DFT results

| compound | case | theory | remark | result |
|---|---|---|---|---|
| amorphous In-Ga-Zn oxide (In:Ga:Zn = 2:1:3) | O atom (bonded to 3 In and 1 Zn; 3.41 Å from the defect) at an O vacancy holding one H (charge +1; as H on metal; the missing O was bonded to 2 In and 2 Zn; nearest metals Zn at 2.0 Å, In at 2.3 Å, In at 2.3 Å, Zn at 3.0 Å and Zn at 3.1 Å) | LAK on r2SCAN geometries | such values missed their lab check; a learned potential made the glass | ¹⁷O quadrupolar coupling constant C_Q 2.04 MHz |
| amorphous mixed oxide of indium, gallium and zinc in the atomic proportions 5:1:3 | O atom (bonded to 3 In; 3.35 Å from the defect) at interstitial H (charge +1; as a hydroxyl; nearest metals Zn at 2.4 Å, Zn at 2.5 Å, Zn at 2.5 Å, In at 2.6 Å and In at 2.7 Å) | r2SCAN | such values missed their lab check; a learned potential made the glass; the structure isn't a minimum in HSE06; includes a lasting rearrangement of the glass | ¹⁷O quadrupolar coupling constant C_Q 5.63 MHz; quadrupolar asymmetry 0.19 |
| amorphous mixed oxide of indium, gallium and zinc in the atomic proportions 3:1:1 | O atom (bonded to 3 In and 1 Zn; 3.81 Å from the defect) at interstitial H (charge -1; as a hydroxyl; nearest metals In at 2.4 Å, In at 2.7 Å, In at 2.7 Å, In at 3.0 Å and Ga at 3.2 Å) | r2SCAN | such values missed their lab check; a learned potential made the glass; the structure isn't a minimum in HSE06; it may ionize in a larger cell; metals trap two of the electrons, and in HSE06 such forms are almost never as stable as charge +1 | ¹⁷O quadrupolar coupling constant C_Q 1.88 MHz; quadrupolar asymmetry 0.50 |
| amorphous mixed oxide of indium, gallium and zinc in the atomic proportions 3:2:1 | O atom (bonded to 1 In, 1 Ga and 1 Zn; 3.02 Å from the defect) at an O vacancy holding one H (charge -1; as H on metal; the missing O was bonded to 2 In, 1 Ga and 1 Zn; nearest metals Ga at 1.6 Å, In at 2.1 Å, In at 2.2 Å, Zn at 2.9 Å and Zn at 3.0 Å) | r2SCAN | such values missed their lab check; a learned potential made the glass; it may ionize in a larger cell; metals trap two of the electrons, and in HSE06 such forms are almost never as stable as charge +1 | ¹⁷O quadrupolar coupling constant C_Q 4.28 MHz; quadrupolar asymmetry 0.56 |
| amorphous Ga-Zn oxide (Ga:Zn = 5:1) | O atom (bonded to 3 Ga; 2.39 Å from the defect) at interstitial H (charge +1; as a hydroxyl; nearest metals Ga at 2.4 Å, Ga at 2.5 Å, Ga at 2.9 Å, Ga at 3.0 Å and Ga at 3.0 Å) | LAK on r2SCAN geometries | such values missed their lab check; a learned potential made the glass | ¹⁷O quadrupolar coupling constant C_Q -3.56 MHz |
| amorphous mixed oxide of indium, gallium and zinc in the atomic proportions 2:3:1 | O atom (bonded to 2 In and 1 Ga at 1.86 to 2.20 Å), melt-quench model no. 4, without defects | HSE06 on r2SCAN geometries | such values missed their lab check; a learned potential made the glass | ¹⁷O quadrupolar coupling constant C_Q 5.34 MHz |
| amorphous In-Zn-O with In:Zn = 5:1 | O atom (bonded to 2 In and 2 Zn; 3.66 Å from the defect) at an O vacancy holding two H (charge 0; as two H on metals; the missing O was bonded to 3 In; nearest metals In at 2.0 Å, In at 2.1 Å, In at 2.2 Å, In at 3.3 Å and Zn at 3.3 Å) | LAK on r2SCAN geometries | such values missed their lab check; a learned potential made the glass | ¹⁷O quadrupolar coupling constant C_Q 3.13 MHz |
| amorphous mixed oxide of indium, gallium and zinc in the atomic proportions 1:3:6 | O atom (bonded to 1 In, 1 Ga and 2 Zn; 2.97 Å from the defect) at an O vacancy with one H 2.3 Å away (charge -1; as H on metal; the missing O was bonded to 1 Ga and 3 Zn; the metals nearest to the vacant site are Ga at 1.5 Å, Zn at 1.7 Å, Zn at 1.7 Å, Zn at 2.6 Å and In at 3.4 Å) | LAK on r2SCAN geometries | such values missed their lab check; a learned potential made the glass; metals trap two of the electrons, and in HSE06 such forms are almost never as stable as charge +1 | ¹⁷O quadrupolar coupling constant C_Q -3.19 MHz |
| amorphous In-Ga oxide (In:Ga = 1:2) | O atom (neighbours Ga at 1.84 Å (which has 4 O), Ga at 1.90 Å (4 O), Ga at 1.93 Å (4 O); 3.87 Å from the defect) at an O vacancy (charge +2; the missing O was bonded to 2 In and 1 Ga; nearest metals Ga at 2.2 Å, In at 2.5 Å, Ga at 2.5 Å, In at 2.9 Å and In at 3.5 Å) | LAK on r2SCAN geometries | such values missed their lab check; a learned potential made the glass | ¹⁷O quadrupolar coupling constant C_Q 5.63 MHz; quadrupolar asymmetry 0.25 |
| a-InGaZnO4 model prepared by cooling at 3 K/ps | O atom (bonded to 2 In and 1 Zn; 1.54 Å from the defect) at interstitial H (charge -1; as a hydroxyl; nearest metals Ga at 2.3 Å, Zn at 2.4 Å, Zn at 2.5 Å, Zn at 2.6 Å and In at 2.6 Å) | HSE06 on r2SCAN geometries | such values missed their lab check; a learned potential made the glass; it may ionize in a larger cell; metals trap two of the electrons, and in HSE06 such forms are almost never as stable as charge +1 | ¹⁷O quadrupolar coupling constant C_Q 3.64 MHz |
| amorphous In-Ga-O with In:Ga = 1:5 | O atom (bonded to 2 In and 2 Ga; 3.15 Å from the defect) at an O vacancy (charge +2; the missing O was bonded to 3 Ga; nearest metals Ga at 1.7 Å, Ga at 2.1 Å, Ga at 2.2 Å, Ga at 2.5 Å and Ga at 3.3 Å) | r2SCAN | such values missed their lab check; a learned potential made the glass | ¹⁷O quadrupolar coupling constant C_Q 1.92 MHz; quadrupolar asymmetry 0.61 |
| amorphous Ga-Zn oxide (Ga:Zn = 1:5) | O atom (bonded to 4 Zn; 3.32 Å from the defect) at an O vacancy (charge 0; the missing O was bonded to 1 Ga and 3 Zn; nearest metals Zn at 1.5 Å, Zn at 1.6 Å, Zn at 1.6 Å, Ga at 2.6 Å and Zn at 3.2 Å) | HSE06 on r2SCAN geometries | such values missed their lab check; a learned potential made the glass | ¹⁷O quadrupolar coupling constant C_Q 1.95 MHz |
| amorphous In-Zn-O with In:Zn = 1:5 | O atom (bonded to 1 In and 3 Zn; 3.09 Å from the defect) at an O vacancy holding two H (charge +2; as one H on metal and a hydroxyl; the missing O was bonded to 4 Zn; nearest metals Zn at 1.7 Å, Zn at 2.0 Å, Zn at 2.2 Å, Zn at 2.6 Å and In at 3.1 Å) | LAK on r2SCAN geometries | such values missed their lab check; a learned potential made the glass; includes a lasting rearrangement of the glass | ¹⁷O quadrupolar coupling constant C_Q 2.30 MHz |
| amorphous In-Ga-O with In:Ga = 2:1 | O atom (bonded to 1 In and 3 Ga; to 1 In and 2 Ga without the defect; 2.85 Å from the defect) at interstitial H (charge -1; as H on metal; nearest metals Ga at 1.5 Å, In at 2.5 Å, Ga at 2.6 Å, Ga at 3.1 Å and In at 3.4 Å) | LAK on r2SCAN geometries | such values missed their lab check; a learned potential made the glass; usually not the lowest form at this charge; includes a lasting rearrangement of the glass | ¹⁷O quadrupolar coupling constant C_Q 3.68 MHz |
| amorphous Ga-Zn-O with Ga:Zn = 1:1 | O atom (bonded to 2 Ga and 1 Zn; 3.39 Å from the defect) at interstitial H (charge +1; as a hydroxyl; nearest metals Ga at 2.4 Å, Zn at 2.4 Å, Ga at 3.0 Å, Zn at 3.1 Å and Zn at 3.5 Å) | r2SCAN | such values missed their lab check; a learned potential made the glass | ¹⁷O quadrupolar coupling constant C_Q -4.28 MHz; quadrupolar asymmetry 0.83 |
| amorphous mixed oxide of indium, gallium and zinc in the atomic proportions 4:1:1 | O atom (bonded to 3 In and 1 Zn; 2.67 Å from the defect) at interstitial H (charge +1; as a hydroxyl; nearest metals Zn at 2.4 Å, Ga at 2.5 Å, In at 2.6 Å, In at 2.8 Å and In at 2.9 Å) | LAK on r2SCAN geometries | such values missed their lab check; a learned potential made the glass | ¹⁷O quadrupolar coupling constant C_Q -1.51 MHz |
| amorphous In-Zn oxide (In:Zn = 2:1) | O atom (neighbours In at 2.10 Å (which has 5 O), In at 2.14 Å (5 O), In at 2.19 Å (5 O), In at 2.21 Å (6 O); 3.18 Å from the defect) at an O vacancy holding one H (charge +1; as H on metal; the missing O was bonded to 2 In and 2 Zn; nearest metals Zn at 1.8 Å, Zn at 2.0 Å, In at 2.1 Å, In at 3.0 Å and In at 3.7 Å) | HSE06 on r2SCAN geometries | such values missed their lab check; a learned potential made the glass; includes a lasting rearrangement of the glass | ¹⁷O quadrupolar coupling constant C_Q 3.23 MHz; quadrupolar asymmetry 0.51 |
| amorphous In-Ga-Zn oxide (In:Ga:Zn = 1:4:1) | O atom (bonded to 1 In and 3 Ga at 1.95 to 2.30 Å), defect-free, quenched sample 5 | HSE06 on r2SCAN geometries | such values missed their lab check; a learned potential made the glass | ¹⁷O quadrupolar coupling constant C_Q 2.22 MHz |
| amorphous In-Zn oxide (In:Zn = 1:1) | O atom (bonded to 2 In and 2 Zn; 2.90 Å from the defect) at an O vacancy (charge 0; the missing O was bonded to 3 In and 1 Zn; nearest metals Zn at 1.6 Å, In at 2.0 Å, In at 2.0 Å, In at 2.9 Å and In at 3.1 Å) | r2SCAN | such values missed their lab check; a learned potential made the glass | ¹⁷O quadrupolar coupling constant C_Q 2.27 MHz; quadrupolar asymmetry 0.41 |
| amorphous In2O3 | O atom (neighbours In at 2.11 Å (which has 5 O), In at 2.14 Å (6 O), In at 2.18 Å (5 O); 3.76 Å from the defect) at an O vacancy with one H 2.5 Å away (charge -1; as H on metal; the missing O was bonded to 3 In; the metals nearest to the vacant site are In at 1.7 Å, In at 2.0 Å, In at 2.5 Å, In at 3.3 Å and In at 4.0 Å) | r2SCAN | such values missed their lab check; a learned potential made the glass; it may ionize in a larger cell; metals trap two of the electrons, and in HSE06 such forms are almost never as stable as charge +1 | ¹⁷O quadrupolar coupling constant C_Q 4.85 MHz; quadrupolar asymmetry 0.53 |
| Ga2O3 with an amorphous structure | O atom (bonded to 3 Ga; 3.33 Å from the defect) at interstitial H (charge -1; as a hydroxyl; nearest metals Ga at 2.5 Å, Ga at 2.6 Å, Ga at 2.9 Å, Ga at 3.2 Å and Ga at 3.2 Å) | HSE06 on r2SCAN geometries | such values missed their lab check; a learned potential made the glass; it may ionize in a larger cell; metals trap two of the electrons | ¹⁷O quadrupolar coupling constant C_Q 5.24 MHz |
| amorphous Ga-Zn-O with Ga:Zn = 1:2 | O atom (bonded to 1 Ga and 3 Zn; 2.86 Å from the defect) at an O vacancy (charge 0; the missing O was bonded to 1 Ga and 2 Zn; nearest metals Ga at 1.5 Å, Zn at 1.5 Å, Zn at 1.9 Å, Ga at 3.0 Å and Zn at 3.3 Å) | r2SCAN | such values missed their lab check; a learned potential made the glass | ¹⁷O quadrupolar coupling constant C_Q -2.07 MHz; quadrupolar asymmetry 0.79 |
| amorphous mixed oxide of indium, gallium and zinc in the atomic proportions 2:1:2 | O atom (bonded to 2 In and 2 Zn; 3.89 Å from the defect) at an O vacancy (charge 0; the missing O was bonded to 2 Ga and 1 Zn; nearest metals Ga at 1.3 Å, Zn at 1.9 Å, Ga at 2.7 Å, Zn at 2.8 Å and In at 3.4 Å) | HSE06 on r2SCAN geometries | such values missed their lab check; a learned potential made the glass; includes a lasting rearrangement of the glass | ¹⁷O quadrupolar coupling constant C_Q 4.22 MHz |
| amorphous In-Ga-Zn oxide (In:Ga:Zn = 10:1:1) | O atom (bonded to 4 In at 2.06 to 2.38 Å), defect-free, quenched sample 6 | HSE06 on r2SCAN geometries | such values missed their lab check; a learned potential made the glass | ¹⁷O quadrupolar coupling constant C_Q 3.38 MHz |
| amorphous mixed oxide of indium, gallium and zinc in the atomic proportions 3:1:2 | O atom (bonded to 2 In and 2 Zn; to 1 In and 2 Zn without the defect; 3.14 Å from the defect) at an O vacancy holding one H (charge -1; as H on metal; the missing O was bonded to 1 In, 1 Ga and 2 Zn; nearest metals Ga at 2.0 Å, Zn at 2.1 Å, Zn at 2.1 Å, In at 2.5 Å and Ga at 3.3 Å) | HSE06 on r2SCAN geometries | such values missed their lab check; a learned potential made the glass; it may ionize in a larger cell; metals trap two of the electrons, and in HSE06 such forms are almost never as stable as charge +1 | ¹⁷O quadrupolar coupling constant C_Q 2.98 MHz |
| amorphous Ga-Zn-O with Ga:Zn = 2:1 | O atom (bonded to 2 Ga and 1 Zn; 3.69 Å from the defect) at interstitial H (charge -1; as H on metal; nearest metals Ga at 1.6 Å, Zn at 1.8 Å, Zn at 3.0 Å, Ga at 3.4 Å and Ga at 3.4 Å) | r2SCAN | such values missed their lab check; a learned potential made the glass; usually not the lowest form at this charge | ¹⁷O quadrupolar coupling constant C_Q 5.26 MHz; quadrupolar asymmetry 0.89 |
| amorphous In-Ga-O with In:Ga = 3:1 | O atom (bonded to 4 In; 2.85 Å from the defect) at interstitial H (charge -1; as H on metal; nearest metals In at 1.8 Å, Ga at 2.1 Å, In at 2.7 Å, In at 2.9 Å and In at 3.3 Å) | HSE06 on r2SCAN geometries | such values missed their lab check; a learned potential made the glass; usually not the lowest form at this charge | ¹⁷O quadrupolar coupling constant C_Q -2.02 MHz |
| amorphous mixed oxide of indium, gallium and zinc in the atomic proportions 5:1:6 | O atom (bonded to 3 In and 1 Zn; 3.99 Å from the defect) at interstitial H (charge -1; as H on metal; nearest metals In at 1.9 Å, In at 2.1 Å, Zn at 2.7 Å, Zn at 2.9 Å and In at 3.1 Å) | HSE06 on r2SCAN geometries | such values missed their lab check; a learned potential made the glass; usually not the lowest form at this charge | ¹⁷O quadrupolar coupling constant C_Q -3.31 MHz |
| amorphous In-Zn-O with In:Zn = 1:3 | O atom (bonded to 2 In and 2 Zn; 2.80 Å from the defect) at an O vacancy with one H 2.1 Å away (charge -1; as H on metal; the missing O was bonded to 2 In and 2 Zn; the metals nearest to the vacant site are Zn at 1.7 Å, In at 2.0 Å, Zn at 2.3 Å, In at 2.6 Å and Zn at 2.6 Å) | HSE06 on r2SCAN geometries | such values missed their lab check; a learned potential made the glass; it may ionize in a larger cell; metals trap two of the electrons, and in HSE06 such forms are almost never as stable as charge +1 | ¹⁷O quadrupolar coupling constant C_Q 4.47 MHz |
| amorphous In-Zn-O with In:Zn = 1:2 | O atom (bonded to 2 In and 2 Zn; 2.90 Å from the defect) at interstitial H (charge +1; as a hydroxyl; nearest metals Zn at 2.4 Å, Zn at 2.4 Å, Zn at 2.5 Å, Zn at 2.6 Å and In at 2.6 Å) | HSE06 on r2SCAN geometries | such values missed their lab check; a learned potential made the glass | ¹⁷O quadrupolar coupling constant C_Q -2.47 MHz |
| amorphous mixed oxide of indium, gallium and zinc in the atomic proportions 1:2:1 | O atom (bonded to 1 In, 1 Ga and 1 Zn at 1.84 to 2.15 Å), melt-quench model no. 6, without defects | r2SCAN | such values missed their lab check; a learned potential made the glass | ¹⁷O quadrupolar coupling constant C_Q 4.71 MHz; quadrupolar asymmetry 0.53 |
| amorphous mixed oxide of indium, gallium and zinc in the atomic proportions 1:1:2 | O atom (bonded to 1 In, 1 Ga and 2 Zn at 1.87 to 2.17 Å), melt-quench model no. 8, without defects | r2SCAN | such values missed their lab check; a learned potential made the glass | ¹⁷O quadrupolar coupling constant C_Q 1.88 MHz; quadrupolar asymmetry 0.79 |